AgPt3Cu2Al2 [Fmmm] by GGA-PBEsol -> volume per atom 13.8 Å^3/atom